{"formula": "Cu3Al", "sg": "P4/mmm", "case": "Cd substituting for Al, 1 in 8", "xc": "GGA-PBE", "density of states within about 0.4 eV of the Fermi level [states/eV per atom]": 0.296}
{"formula": "rock salt ScS", "sg": "Fm-3m", "xc": "vdW-DF-cx", "density of states within about 0.4 eV of the Fermi level [states/eV per atom]": 0.547}
{"formula": "WN", "sg": "P3m1", "case": "under +1.2% of biaxial strain in the (0001) plane", "xc": "LAK", "density of states within about 0.4 eV of the Fermi level [states/eV per atom]": 0.519}
{"formula": "AgHf2Sb3", "sg": "P-4m2", "case": "Y-for-Hf substitution (Y(Hf)), 1 in 8", "xc": "GGA-PBEsol", "density of states within about 0.4 eV of the Fermi level [states/eV per atom]": 0.481}
{"formula": "TiNb2Mo2N5", "sg": "P3m1", "case": "V substituting for Mo (site 1 of 2), 25% V", "xc": "PW91", "density of states within about 0.4 eV of the Fermi level [states/eV per atom]": 0.342}
{"formula": "fluorite-type NiSi2", "case": "Pt-for-Ni substitution (Pt(Ni)), 1 in 8", "xc": "DFT-LDA", "density of states within about 0.4 eV of the Fermi level [states/eV per atom]": 0.282}
{"formula": "Nb5Si3", "sg": "Fmmm", "xc": "PW91", "density of states within about 0.4 eV of the Fermi level [states/eV per atom]": 0.417}
{"formula": "TaTi3Si4", "sg": "Pmmm", "case": "Sb substituting for Si (site 2 of 2), 1 in 16", "xc": "GGA-PBE", "density of states within about 0.4 eV of the Fermi level [states/eV per atom]": 0.589}
{"formula": "L11 PtPd", "sg": "R-3m", "case": "neutral Pt vacancy, 32-atom cell", "xc": "DFT-LDA", "remark": "doubtful", "density of states within about 0.4 eV of the Fermi level [states/eV per atom]": 1.533}
{"formula": "TaMoS4", "sg": "P-6m2", "case": "neutral Ta-on-Mo antisite defect (Ta(Mo)), 24-atom cell", "xc": "optB88-vdW", "density of states within about 0.4 eV of the Fermi level [states/eV per atom]": 0.450}
{"formula": "HfNbN2", "sg": "Pmma", "case": "neutral Nb-on-Hf antisite defect (Nb(Hf)), 32-atom cell", "xc": "DFT-LDA", "density of states within about 0.4 eV of the Fermi level [states/eV per atom]": 0.382}
{"formula": "Ti3Co3Si2Ge", "sg": "P-6", "xc": "LDA (VWN)", "density of states within about 0.4 eV of the Fermi level [states/eV per atom]": 0.794, "largest spin moment on one atom [μB]": 0.000}
{"formula": "Ti2MnCo", "sg": "Fm-3m", "case": "neutral Ti monovacancy (V(Ti)), 32-atom cell", "xc": "RPBE", "density of states within about 0.4 eV of the Fermi level [states/eV per atom]": 0.662}
{"formula": "Ti3IrSi4", "sg": "Pm", "case": "Bi-for-Si substitution (Bi(Si)) (site 4 of 4), 25% Bi", "xc": "r2SCAN+D3(BJ)-ATM", "density of states within about 0.4 eV of the Fermi level [states/eV per atom]": 0.564}
{"formula": "InGaNAs", "sg": "Pm", "xc": "PBE+D3(BJ)", "density of states within about 0.4 eV of the Fermi level [states/eV per atom]": 0.113}
{"formula": "ZrMoS4", "sg": "P-6m2", "case": "Nb-for-Mo substitution (Nb(Mo)), 25% Nb", "xc": "GGA-PBE", "density of states within about 0.4 eV of the Fermi level [states/eV per atom]": 0.267}
{"formula": "Zr5AlSn3", "sg": "P63/mcm", "xc": "GGA-PBEsol", "density of states within about 0.4 eV of the Fermi level [states/eV per atom]": 0.616}
{"formula": "TaMoS3Te", "sg": "P3m1", "case": "neutral Te-on-Mo antisite defect (Te(Mo)), 24-atom cell", "xc": "optB88-vdW", "density of states within about 0.4 eV of the Fermi level [states/eV per atom]": 0.478}
{"formula": "W4Co4B2AsP", "sg": "Pm", "xc": "TPSS", "density of states within about 0.4 eV of the Fermi level [states/eV per atom]": 0.631}
{"formula": "1T-TiSe2", "sg": "P-3m1", "case": "Nb substituting for Ti, under -3.6% of biaxial strain in the (0001) plane, 1 in 9", "xc": "DFT-LDA", "density of states within about 0.4 eV of the Fermi level [states/eV per atom]": 0.395}
{"formula": "ordered LaAl1.5In0.5", "sg": "Pmm2", "case": "Zn-for-Al substitution (Zn(Al)) (next to 2 Al and 1 In), 16.7% Zn", "xc": "WC", "density of states within about 0.4 eV of the Fermi level [states/eV per atom]": 0.623}
{"formula": "Ti2NbMoN4", "sg": "P-3m1", "case": "neutral Mo-on-Nb antisite defect (Mo(Nb)), 32-atom cell", "xc": "rev-vdW-DF2", "density of states within about 0.4 eV of the Fermi level [states/eV per atom]": 0.582}
{"formula": "CoCu2Al3", "sg": "P4/mmm", "case": "neutral Al vacancy (next to 6 Al and 8 Cu), 24-atom cell", "xc": "DFT-LDA", "density of states within about 0.4 eV of the Fermi level [states/eV per atom]": 0.342, "spin polarisation near the Fermi level [%]": -0.33, "net spin moment of the cell [μB]": 1.974, "largest spin moment on one atom [μB]": 0.516}
{"formula": "WSiC2", "sg": "P3m1", "case": "N substituting for C (next to 4 Si), under -0.5% of biaxial strain in the (0001) plane (on the ordered crystal's own axes), 1 in 16", "xc": "GGA-PBEsol", "density of states within about 0.4 eV of the Fermi level [states/eV per atom]": 0.351}
{"formula": "Si2CGe", "sg": "P3m1", "case": "neutral F interstitial defect (F(i)), 36-atom cell", "xc": "GFN1-xTB (tight binding)", "density of states within about 0.4 eV of the Fermi level [states/eV per atom]": 0.111}
{"formula": "Li4BaNaSi2", "sg": "Pmm2", "xc": "DFT-LDA", "remark": "doubtful", "density of states within about 0.4 eV of the Fermi level [states/eV per atom]": 0.419}
{"formula": "Nb4CoP", "sg": "P4/mcc", "xc": "r²SCAN", "density of states within about 0.4 eV of the Fermi level [states/eV per atom]": 0.828}
{"formula": "Ge3Si3C2", "sg": "P3m1", "case": "neutral C vacancy (next to 3 Ge and 1 Si), 32-atom cell", "xc": "GGA-PBE", "density of states within about 0.4 eV of the Fermi level [states/eV per atom]": 0.173}
{"formula": "MoAs2", "sg": "I4/mmm", "case": "neutral As monovacancy (V(As)), 27-atom cell", "xc": "PBE+D3(BJ)", "density of states within about 0.4 eV of the Fermi level [states/eV per atom]": 0.580}
{"formula": "Mg2Cd3In3", "sg": "P1", "xc": "GGA-PBEsol", "density of states within about 0.4 eV of the Fermi level [states/eV per atom]": 0.369}
{"formula": "RuPd2NiGe2", "sg": "P-4m2", "case": "Cd substituting for Pd, 1 in 8", "xc": "GGA-PBE", "density of states within about 0.4 eV of the Fermi level [states/eV per atom]": 0.601}
{"formula": "vacancy-ordered double perovskite K2OsBr6", "case": "Cl-for-Br substitution (Cl(Br)), 1 in 24", "xc": "GGA-PBE", "density of states within about 0.4 eV of the Fermi level [states/eV per atom]": 0.441, "spin polarisation near the Fermi level [%]": -68.12, "net spin moment of the cell [μB]": 8, "largest spin moment on one atom [μB]": 1.320}